Calculated properties

## a-In–Ga–Zn–O with cation ratio In:Ga:Zn = 2:1:1, O atom (bonded to 2 In and 1 Zn; 3.30 Å from the defect) at interstitial H (charge -1; as H on metal; nearest metals In at 1.7 Å, Zn at 2.3 Å, Ga at 3.0 Å, In at 3.4 Å and In at 3.4 Å)
DFT-r2SCAN results
remark: such values missed their lab check; a learned potential made the glass; usually not the lowest form at this charge
nuclear quadrupole coupling constant C_Q of ¹⁷O: 4.57 MHz
electric-field-gradient (EFG) asymmetry η: 0.69

## monoclinic hafnium oxide, lanthanum-vacancy pair ($\mathrm{La_{Hf}}$–$\mathrm{v_{O}}$), on the O site with 3 Hf neighbours at a mean 2.08 Å, net spin 0 μB at charge +1 and 1 μB at charge 0
DFT-HSE06 results
remark: such values missed their lab check
Franck–Condon relaxation energy in charge state +1 after a vertical transition from charge state 0: 1.22 eV
Huang–Rhys factor on the q = +1 potential energy surface, starting from the q = 0 structure: 40
effective phonon frequency ħΩ for charge state +1 in the +1/0 configuration coordinate diagram: 26 meV
Franck–Condon relaxation energy in charge state 0 after a vertical transition from charge state +1: 1.27 eV
Huang–Rhys factor on the q = 0 potential energy surface, starting from the q = +1 structure: 38
effective phonon frequency ħΩ for charge state 0 in the +1/0 configuration coordinate diagram: 29 meV

## cubic copper in Fm$\bar{3}$m, Mg-B pair (Mg on Cu's site and interstitial B), 108-site supercell, 4.07 Å apart, sharing 1 host neighbour, B beside 6 Cu
DFT-r2SCAN results
change in relaxation volume upon pair formation: 0.5 Å³
greatest distance moved by a host atom: 0.20 Å
QTAIM atomic charge q(Mg): 1.53 e
nearest Mg–Cu separation: 2.54 Å
Mg off-site displacement: 0.04 Å
QTAIM atomic charge q(B): -0.25 e

## organosilicate glass (SiCOH) with two methyl groups to three Si (modelled as Si27C18O45H54), reaction Si-CH3 + HBr → Si-Br + CH4 of one molecule with one Si-CH3 bond, at one 1.84 Å bond picked as typical, with the attacked Si bonded to 3 O and 1 C, and the leaving C to 3 H and 1 Si at angles of 110°, 112° and 112° to the bond
r2SCAN on r2SCAN+rVV10 geometries results
remark: not checked against measurements; the glass is a bond-switching model
ΔE(free molecule + empty glass → pre-reaction complex): -0.11 eV

## gaseous AlMe2(NMe2), name: (dimethylamido)dimethylaluminium
ωB97M-V//ωB97X-D3(BJ) results
remark: the ion is at best metastable
weight of Al-centered 3p orbitals in the relaxed anion's excess-electron orbital: 44 %
weight of Al-centered 3s orbitals in the relaxed anion's excess-electron orbital: 14 %
weight of H-centered 1s orbitals in the relaxed anion's excess-electron orbital: 7 %
weight of N-centered 2p orbitals in the relaxed anion's excess-electron orbital: 5 %
weight of C-centered 2s orbitals in the relaxed anion's excess-electron orbital: 4 %
share of the attached electron's orbital in the relaxed anion not accounted for by the isolated atoms' occupied shells: 22 %

## amorphous InGaZnO$_{4}$ (a-InGaZnO$_{4}$), In atom (bonded to 6 O; 2.94 Å from the defect) at an O vacancy holding two H (charge 0; as two H on metals; the missing O was bonded to 3 In and 1 Zn; nearest metals Zn at 1.9 Å, In at 2.2 Å, In at 2.2 Å, In at 2.3 Å and Zn at 3.0 Å)
DFT-r2SCAN results
remark: such values missed their lab check, which had only other elements; a learned potential made the glass
¹¹⁵In quadrupole coupling C_Q (eQV_zz/h): -286 MHz
electric-field-gradient (EFG) asymmetry η: 0.74

## stack of SiO2 on Si3N4, interface 2
HISS results
remark: one small model of the interface; the same calculation in HSE06 missed its lab check
valence band offset, VBM of amorphous Si$_{3}$N$_{4}$ minus VBM of amorphous SiO$_{2}$: 2.54 eV
electron barrier height from the amorphous Si$_{3}$N$_{4}$ CBM to the amorphous SiO$_{2}$ CBM: 0.73 eV

## reaction Sc(Cp)* → Sc(cyclo[CCHCHCHCH])* + H* on Al/Sc-terminated Al3Sc(111) precovered with 13.8 Al per nm², 1.16 nm² cell
harmonic transition-state theory on RPBE//rev-vdW-DF2 results
remark: the surface itself rearranges
log10 of the reverse rate constant in s⁻¹ at 300 °C, per site at unit coverages: 1.7

## t-phase ZrO$_{2}$ (space group P42/nmc), clamped to the polar phase's (001) plane at -2% biaxial strain, in its own lowest orientation
DFT (LDA) results
remark: not checked against measurements
min(a$_{pc}$, b$_{pc}$, c$_{pc}$): 4.916 Å
b$_{pc}$ (a$_{pc}$ ≤ b$_{pc}$ ≤ c$_{pc}$): 5.064 Å
maximum pseudocubic lattice parameter: 5.109 Å

## CCCCC* dissociation into CCCC* and C* on the Al/Ir-terminated IrAl(110) surface
harmonic transition-state theory on RPBE//rev-vdW-DF2 results
log10 of the rate constant of the forward reaction in s⁻¹ at 200 °C: -9.9
log10 of the rate constant of the forward reaction in s⁻¹ at 300 °C: -5.9
log10 of the rate constant of the forward reaction in s⁻¹ at 400 °C: -3.2
log10 of the reverse rate constant in s⁻¹ at 300 °C, per site at unit coverages: 0.2

## gas-phase negative ion formation via e⁻ + HCOOH → HOCO⁻ + H, parent molecule: formic acid
CCSD(T)//ωB97X-D3(BJ) results
remark: not checked against measurements
reaction threshold energy from thermochemistry at 0 K: 2.74 eV

## aqueous oxidation of the Si-Si bond of SiH(OSiH3)(SiH3)-SiH3 (a cluster model of silicon's native oxide) by H2O2, 3 further explicit waters, etchant at 1 mol/L, multistep oxidation
r2SCAN-D4/SMD//B3LYP-D4 results
remark: this method missed its lab check; the change with temperature is unreliable
log10(k$_{Eyring}$/s⁻¹) per bond at 80 °C with 1 mol/L etchant: 2.2

## BP in F-43m, slip by 1/2[1-10] on (111), in the glide set
LDA on r2SCAN geometries results
remark: not checked against measurements
unstable stacking fault energy γ$_{usf}$ with relaxation only normal to the slip plane: 7288 mJ/m²

## bare NiAl(110) surface, N atom (bonded to 2 N, and to Ni of the surface) of intact adsorbed benzotriazole, coverage 1.08 per nm²
r2SCAN+rVV10 results
d$_{min}$(N–N): 1.33 Å
longest N–N bond: 1.35 Å
adsorbate–substrate bond distance d(N–Ni): 1.91 Å
height above the topmost non-hydrogen atom of the adsorbate-free surface: 1.8 Å

## amorphous SiO$_{2}$ surface with a coverage of 4.1 OH/nm², etch step (*O)3SiF + HCOOH(g) → (*O)2SiF(OCHO) + *OH (HCOOH breaking the Si-O back bond), at the Si that starts bonded to F at 1.59, O at 1.60, O at 1.61 and O at 1.63 Å, whose 1.63 Å bond breaks, 1.45 nm² cell
transition-state theory on HSE06-D3(BJ)//r2SCAN+rVV10 with a CCSD(T) cluster correction results
remark: r2SCAN+rVV10 missed its lab check on barriers; one patch of a glass that a learned potential made; one site of one small amorphous model; the reference surface relaxed to a lower form; the surface is metastable, as it has a lower form
decadic logarithm of the barrier-crossing frequency per vacant site in s⁻¹ from the gas at 1 Torr and 250 °C: -5.2
decadic logarithm of the barrier-crossing frequency per vacant site in s⁻¹ from the gas at 1 Torr and 600 °C: -2.9
log₁₀[k(25 °C)/s⁻¹] for reaction from the adsorbed complex: -10.2
log₁₀[k(250 °C)/s⁻¹] for reaction from the adsorbed complex: -0.9
log₁₀[k(600 °C)/s⁻¹] for reaction from the adsorbed complex: 4.1

## dissociation of adsorbed SiH$_{2}$I$_{2}$ into SiHI$_{2}$* and H* on Si-terminated CoSi$_{2}$(111)
RPBE//rev-vdW-DF2 results
remark: not checked against measurements
reaction energy E$_{rxn}$, non-interacting separate adsorbates: -0.93 eV

## reaction Ni(CH$_{2}$CHCH$_{2}$)$_{2}$(gas) + 6 SiH$_{2}$Cl$_{2}$(gas) ⟶ NiSi$_{2}$(solid) + 4 SiHCl$_{3}$(gas) + 2 CH$_{3}$CHCH$_{2}$(gas) + 3 H$_{2}$(gas)
ωB97M-V with measured sublimation enthalpies and rev-vdW-DF2's formation energy of the solid results
remark: this method missed its lab check
enthalpy of reaction at 298 K: -3.81 eV

## polar orthorhombic (Pca21) ZrO2 with Y on 6.25% of the cation sites and compensating vacancies on 1.56% of the O sites, with the dopants filling adjacent cation planes in turn, normal to the polar phase's c axis, stress-free, Zr30Y2O63 cell, single domain, axis 1 the long one and 3 along the polarization as counted from fluorite
DFT-PBEsol results
remark: not checked against measurements
elastic stiffness coefficient c11 (Voigt notation): 334 GPa
elastic stiffness coefficient c22 (Voigt notation): 384 GPa
elastic stiffness coefficient c33 (Voigt notation): 384 GPa
elastic stiffness coefficient c23 (Voigt notation): 135 GPa
elastic stiffness coefficient c13 (Voigt notation): 110 GPa
elastic stiffness coefficient c12 (Voigt notation): 142 GPa

## (2×2)-O/Ru(0001) (0.25 ML, hcp hollow), C atom (in C2H5; bonded to 3 H and C) of reacted RuCpEt(CO)2 (split into C7H5O2Ru (on Ru) and C2H5 (on Ru)), coverage 0.99 per nm²
r2SCAN ΔSCF on r2SCAN+rVV10 geometries results
remark: its lab check passed, but had no case like this; other products may be lower
C 1s core-level binding energy relative to E$_{F}$ (calibrated against one experimental peak): 284.17 eV

## 3C-SiC in F-43m, interstitial O, neutral, 1e20 defects/cm³
HSE06 (partly with r2SCAN force constants) + T-matrix and Boltzmann transport results
remark: the same calculation in r2SCAN missed its lab check; from a small supercell, whose images affect the defect strongly; rough, as an atom is too loosely held to be harmonic
κ$_{L}$ at 200 K: 379 W/m·K
κ$_{L}$ at 400 K: 209 W/m·K
κ$_{L}$ at 600 K: 148 W/m·K

## [Cu(HO$_{2}$)$_{3}$(H$_{2}$O)]⁻ anion in water, square planar, doublet, ligand bound by 3 O, protonated at O ×3; ligand, in any protonation state: peroxide
ωB97M-V/SMD//B3LYP-D4 with no outer waters results
IAO charge on Cu: 1.33 e
mean intrinsic atomic orbital (IAO) charge per HO$_{2}$ ligand: -0.78 e
total IAO partial charge of the H₂O ligand: 0.03 e
charge of the most positive hydrogen atom in the intrinsic atomic orbital basis: 0.429 e
spin population at the Cu center: 0.65

## free-standing rs-MgO(110) (bulk space group Fm-3m, thickness of 10 cation layers), 2×2 cell, with 7 H2O taken up on each face per 50 Å² cell
LDA on r2SCAN+rVV10 geometries results
remark: not checked against measurements; some molecules are loosely bound and turn easily; sensitive to the arrangement of H
absolute difference in E$_{vac}$ between the top and bottom surfaces: 0.01 eV

## a regular In-O bond near the interface of amorphous HfO2 on amorphous In2O3, 0.5 Å into the amorphous In2O3 from interface 1, total charge 0, reaction: among the atoms of In-O + H2, a step that breaks In-O, In-O, In-O, In-O, In-O, In-O and H-H and forms In-O, In-O, In-O, In-H, In-H, In-O, In-O, In-O and O-H
HISS results
remark: one path at one site in one model; may include a change elsewhere in the stack; not checked against measurements
ΔE$_{IS}$ vs. neutral site + H$_{2}$(g): 1.06 eV
final-state energy on the reaction path, measured from the unreacted neutral site and isolated H$_{2}$: 0.12 eV

## bare TiN(100) surface, reaction Ru(EtCp)(dmpd) → C14H19Ru* + H* (by C-H scission, with the H going to the surface's N; Ru(EtCp)(dmpd) = (2,4-dimethylpentadienyl)(ethylcyclopentadienyl)ruthenium), 1.16 nm² cell
RPBE//r2SCAN+rVV10 results
remark: r2SCAN+rVV10 missed its lab check on barriers; its electronic state is in doubt
activation barrier relative to the adsorbed state: 1.11 eV